Calculated properties

Calculations on LuAgP<sub>2</sub>S<sub>6</sub> (P-31c, No. 163) with r2SCAN+rVV10 yield a layer strain upon isolation from the bulk of 0.0 %, a basal spacing of the crystal of 6.48 Å and a minimum interlayer atom–atom distance of 3.74 Å.
Calculations on a Se-on-B antisite defect (Se<sub>B</sub>) in CuBSeS (Cc, No. 9) (in the growth that favours it most) with r2SCAN with HSE06 band edges yield a formation energy at the VBM for charge state 0 of 3.33 eV, a formation energy at the VBM for charge state -1 of 4.43 eV, a formation energy at the VBM for charge state -2 of 6.35 eV and a formation energy at the VBM for charge state -3 of 8.73 eV.
With r2SCAN+rVV10 with HSE06 band edges, we obtain for a Te-on-As substitution (Te<sub>As</sub>) in Ba<sub>3</sub>Si<sub>2</sub>As<sub>4</sub> (C2/c, No. 15) (site 8f at 0.24 0.43 0.25) a (0/+) level relative to the valence band maximum of 1.31 eV and a (0/+) level's depth below the conduction band minimum of 0.02 eV.
With HSE06, we obtain for the Ta–Sr complex (Ta<sub>Hf</sub>–Sr<sub>Hf</sub>) in o-hafnium oxide (Pca2<sub>1</sub>, No. 29) (remark: some electrons of Sr_Hf–Ta_Hf(-6) may be the host's own; Sr_Hf–Ta_Hf(-6) may not be converged; Sr_Hf–Ta_Hf(-7) may not be converged; some electrons of Sr_Hf–Ta_Hf(-7) may be the host's own) a (7-/6-) level relative to the valence band maximum of 5.95 eV and a (7-/6-) level's depth below the conduction band minimum of 0.13 eV.
With r2SCAN with HSE06 band edges, we obtain for H at an interstitial site (H<sub>i</sub>) in calcium stannate (R-3, No. 148) (in the growth that favours it most) (remark: further charges may be stable) a formation energy at the VBM for charge state +1 of -2.17 eV and a formation energy at the VBM for charge state -1 of 6.88 eV.
Calculations on a Cl-on-O substitution (Cl<sub>O</sub>) in delafossite YCuO<sub>2</sub> (R-3m, No. 166) with HSE06 (remark: further charges may be stable) yield a (0/+) level relative to the valence band maximum of 2.76 eV, a (0/+) level's depth below the conduction band minimum of 1.15 eV, a (-/0) level relative to the valence band maximum of 2.98 eV and a (-/0) level's depth below the conduction band minimum of 0.94 eV.
With r2SCAN with HSE06 band edges, we obtain for Se on P's site in ZnP4 (P41212) (site 8b at 0.01 0.9 0.13) (remark: further charges may be stable) a FWHM at 300 K of the luminescence from hole capture by a centre of charge -1 of 0.35 eV.
Calculations on PdGeBi (C2/m, No. 12) with r2SCAN+rVV10 yield a basal spacing of the crystal of 8.31 Å and a minimum interlayer atom–atom distance of 3.47 Å.